First-principles data

| Compound | Symmetry | Case | Method | Remark | Result |
|---|---|---|---|---|---|
| Si2N2O in non-crystalline form | - | reaction Si-O + H2 → Si-H + H-O of one molecule with one Si-O bond, for one representative 1.6 Å Si–O bond, attacked Si coordinated by 3 O and 1 N, leaving O by 2 Si, Si–O–Si angle 145° | r2SCAN+rVV10 | a learned potential made the glass; other bonds change too; the attacked bond doesn't fully break | zero-point correction to the transition-state energy (relative to the free gas and the empty glass) 0.16 eV |
| amorphous In-Ga-Zn oxide (In:Ga:Zn = 1:2:1) | - | O atom (neighbours Ga at 1.84 Å (which has 4 O), Ga at 1.86 Å (4 O), Zn at 1.89 Å (4 O); 2.48 Å from the defect) at an O vacancy (charge +2; the missing O was bonded to 3 Ga; nearest metals Ga at 2.5 Å, Ga at 2.7 Å, Ga at 3.3 Å, Zn at 3.3 Å and Zn at 3.4 Å) | r2SCAN ΔSCF | not checked against measurements; a learned potential made the glass; includes a lasting rearrangement of the glass; without the cell's charged background, about 0.2 eV higher per unit of positive charge | core-level O 1s binding-energy shift (relative to its element's mean in the defect-free film) 0.74 eV |
| Cu2O(100) with 5.6 bridging OH/nm² (model of native copper oxide) | - | reaction O-H* + RuO4 → O-RuO3(OH)*, surface cell area 1.43 nm², p = 10 Pa | transition-state theory on r2SCAN+rVV10 | this method missed its lab check on sticking probabilities; a lower path may exist; a structure isn't fully relaxed; an electron probably moves on adsorption; the path was followed in a higher electronic state; the product can fall back, so it assumes a further step that takes 1 s | log10 of the net rate per site in s⁻¹, ignoring competing reactions (150 °C) -4.8; log10 of the net rate per site in s⁻¹, ignoring competing reactions (250 °C) -4.2; log10 of the net rate per site in s⁻¹, ignoring competing reactions (350 °C) -3.8; log10 of the net rate per site in s⁻¹, ignoring competing reactions (450 °C) -3.5 |
| the gas-phase abstraction Pt(MeCp)(CH3)3 + NH2 → Pt(MeCp)(CH2)(CH3)2 + NH3 | - | - | transition-state theory with Eckart tunneling on PBE0-D3(BJ)//ωB97X-D3(BJ) | not checked against measurements | log10 of the rate constant in cm³ molecule⁻¹ s⁻¹ (100 °C, high-pressure limit) -14.6; log10 of the rate constant in cm³ molecule⁻¹ s⁻¹ (200 °C, high-pressure limit) -14.4; log10 of the rate constant in cm³ molecule⁻¹ s⁻¹ (300 °C, high-pressure limit) -14.3; log10 of the rate constant in cm³ molecule⁻¹ s⁻¹ (400 °C, high-pressure limit) -14.1 |
| thermal ALD of Rh on Rh(111) using RhH(PF3)4 and (CH3)3CNH2 | - | doses: 10 Pa for 2 s then 100 Pa for 10 s, with 5 s purges | a mean-field microkinetic model on optB88-vdW//rev-vdW-DF2 (worse than guessing on published processes) | this model missed its lab check; no growth of Rh, with solid C favoured; that may be false, as this functional puts deposition too far uphill; the precursor alone deposits more if its residues can form a compound; not yet steady | net Rh growth per cycle (300 °C) 0.011 atoms/nm² |
| H_i in an a-ZrO2 stack between TiN(001) electrodes with 5.2 O/nm² in excess | - | 2.0 Å from the outermost atomic plane of the electrode at interface 1, 8.6×10¹³ cm⁻² | LAK | one site in one model; not checked against measurements | formation energy at the electrode's Fermi level (against H2 molecules) 0.20 eV |
| 4H-SiC | P63mc | Mg on Si's site next to a vacancy of C, 4H polytype, charge +1, spin 1/2, on the hexagonal site of Si and the quasi-cubic site of C, about C1 symmetry, nucleus: C with 4 Si at 1.88 to 1.89 Å, 2.91 Å from the atom with the most spin, the highest in isotropic coupling's size of 3 such | DD-PBE0 on HSE06 geometries | - | isotropic ¹³C hyperfine coupling a 11.3 MHz; axial ¹³C hyperfine coupling b (A∥ = a + 2b) 6.03 MHz; net spin on the atom (in its Voronoi cell) 0.054 electrons |
| hydroxylated (0001) surface of α-Al2O3 at OH coverages of 5.1 nm⁻² (terminal) and 5.1 nm⁻² (bridging) | - | band of the O-H stretch of OH bonded to three Al (7 modes per cell), 1.4 nm² surface cell | DFT-PBEsol | not checked against measurements | infrared intensity (per cell, field normal to the surface) 150 km/mol |
| GaAs | F-43m | Sn on Ga's site at the coherent twin boundary on (111), a rotation twin, charge +1 | HSE06 on r2SCAN geometries (VASP) | not checked against measurements; uncertain by about 0.005 eV from the potential step across the fault | segregation energy (on the site nearest the fault plane, negative if bound, from the side of the polar fault on which the guest's energy is lower) -0.023 eV |
| the aqueous equilibrium [In(H2O)6]³⁺ + C5H7O2⁻ ⇌ [In(C5H7O2)(H2O)4]²⁺ + 2 H2O | - | ligand, in any protonation state: acetylacetonate | r2SCAN-D4/SMD//B3LYP-D4 with 12 explicit outer waters | the same calculation in ωB97M-V/SMD missed its lab check; the method's mean absolute error on like measurements is 1.9 log units | log10 of the binding constant at 25 °C 11.5 |
| amorphous indium gallium zinc oxide with an atomic ratio of In:Ga:Zn = 3:2:1 | - | Zn atom (bonded to 4 O; to 5 O without the defect; 2.89 Å from the defect) at an O vacancy (charge 0; the missing O was bonded to 2 In and 1 Zn; nearest metals In at 1.6 Å, In at 2.3 Å, Ga at 2.8 Å, Zn at 2.9 Å and Ga at 3.4 Å) | HSE06 on r2SCAN geometries | such values missed their lab check; a learned potential made the glass | quadrupole coupling C_Q of ⁶⁷Zn 43.7 MHz |
| HfO2 | Pca21, No. 29 | Vac_O-N_O complex, charge 0, spin 1/2, on the O site with 3 Hf at a mean 2.10 Å and the O site with 4 Hf at a mean 2.18 Å, about C1 symmetry, nucleus: Hf with 5 O at 2.08 to 2.19 Å and 1 N at 2.12 Å, 3.92 Å from the atom with the most spin | DD-PBE0 on HSE06 geometries | the electron may be partly the host's own | net spin on the atom (in its Voronoi cell) 0.161 electrons |
| AlEt3 adsorbed on TiN(111), with a full layer of NH in the places of the next N | - | coverage 1.08 per nm², intact | vdW-DF2 | an idealized termination | shortest bond from adsorbate Al to surface N 2.20 Å |
| wurtzite GaN carrying Zn on the cation sublattice at 4.17% site occupancy and O on the anion sublattice at 4.17% site occupancy | - | zero external stress, single Ga46Zn2N46O2 SQS cell, concerted ferroelectric switching via layered hexagonal geometry | HSE06 on r2SCAN+rVV10 geometries | not checked against measurements | switching barrier 462.9 meV per formula unit |
| Zn + Pt system (two neutral atoms in free space) | - | lowest electronic state found, classical scattering, repulsive part of the potential, vs. center-of-mass energy | scalar-relativistic Hartree-Fock | not checked against measurements | momentum-transfer cross section (at 100 eV) 4.60 Å²; momentum-transfer cross section (at 300 eV) 2.93 Å²; momentum-transfer cross section (at 1000 eV) 1.66 Å²; momentum-transfer cross section (at 3000 eV) 0.937 Å² |
| HF2⁻-induced splitting of SiH2(OH)-Ge(SiH3)3 (SiGe model cluster) at its Si–Ge bond under aqueous conditions | - | extra explicit waters: 3, etchant: 1 M, mechanism: associative | ωB97M-V/SMD//B3LYP-D4 | this method missed its lab check; no saddle was found, so a constrained structure stands in for it | electronic energy of the first transition state relative to the separated reactants (Si-F forms) 7.0 kJ/mol |
| CuAl | C2/m | interstitial Al, cell with β = 125° | DFT-r2SCAN | this method missed its lab check on diffusion in compounds; its lowest form is Al on Cu's site plus Cu interstitial | migration barrier (along b) 0.94 eV; activation energy of diffusion, formation plus migration (along b, stoichiometric crystal at 300 °C) 1.83 eV; migration barrier counted from the lowest metastable state on its path (along b) 0.28 eV; migration barrier (along c) 1.28 eV; activation energy of diffusion, formation plus migration (along c, stoichiometric crystal at 300 °C) 2.17 eV; migration barrier counted from the lowest metastable state on its path (along c) 0.63 eV |
| HfSiO4 | I41/amd, No. 141 | Vac_Si, charge +1, spin 3/2, about Cs symmetry, nucleus: O with 1 Si at 1.63 Å and 2 Hf at 2.15 to 2.31 Å, 2.19 Å from the atom with the most spin | DFT-HSE06 | this charge is never the stable one; a lower, rearranged state exists; the state is in doubt; the ground state is unsure | isotropic ¹⁷O hyperfine coupling a -27.9 MHz; axial ¹⁷O hyperfine coupling b (A∥ = a + 2b) -5.55 MHz; net spin on the atom (in its Voronoi cell) 0.099 electrons; net s spin on the atom (in its PAW sphere) 0.010 electrons; net p spin on the atom (in its PAW sphere) 0.083 electrons |
| CdI2-type HfS2 | - | Ge_Hf | DD-RSH-CAM | - | distance from the Ge atom to its nearest neighbour, S (charge -2) 2.54 Å; displacement of the Ge atom from the lattice site (charge -2) 0.01 Å |
| an extra Ga atom in amorphous SiO2 | - | charge +2, mean over cells' lowest sites | DFT-r2SCAN | a learned potential made the glass | Bader charge of Ga 1.43 e; net spin moment 1 μB |
| amorphous indium gallium zinc oxide with an atomic ratio of In:Ga:Zn = 2:2:1 | - | O atom (neighbours Ga at 1.85 Å (which has 4 O), Ga at 1.85 Å (4 O), In at 2.15 Å (5 O)), non-defective cell, melt-quench realization 4, spectrum broadened by 1 eV, photon energies calibrated using the experimental ZnO peak | LAK with a full core hole on r2SCAN geometries | such values missed their lab check; a learned potential made the glass | onset of the O K-edge absorption (where the cross-section reaches 0.25 Mb) 532.43 eV; centroid of the O K-edge absorption (over 528 to 548 eV) 538.71 eV; peak energy of the O K-edge absorption (1st of 3 peaks) 534.1 eV; peak energy of the O K-edge absorption (2nd of 3 peaks) 539.9 eV; peak energy of the O K-edge absorption (3rd of 3 peaks) 546.6 eV |
| a vacancy of S beside a vacancy of S in the same plane in free-standing monolayer SnS (puckered) | - | - | rev-vdW-DF2 | the same atoms are lower as another defect; not checked against measurements | binding energy (positive if they attract) (between neutral defects) 0.03 eV |
| reaction CNH* → NH* + C* on Al3Sc(111) | - | - | non-spin-polarized r2SCAN+rVV10//rev-vdW-DF2 | the same calculation in rev-vdW-DF2 missed its lab check; these minima needn't be the lowest | forward barrier from the local minimum just before the transition state 0.283 eV; reverse barrier from the local minimum just after the transition state 1.135 eV |
| gaseous Mo(CO)4(SMe2)⁺ | - | doublet, cation of: tetracarbonyl(dimethyl sulfide)molybdenum | ωB97X-D3(BJ) | - | Hirshfeld charge on the Mo atom 0.39 e; least positive Hirshfeld charge on one carbonyl ligand 0.03 e; most positive Hirshfeld charge on one carbonyl ligand 0.10 e; Hirshfeld charge on the dimethyl sulfide ligand 0.39 e; Hirshfeld spin population on the Mo atom 0.70; lowest Hirshfeld spin population on one carbonyl ligand 0.00 |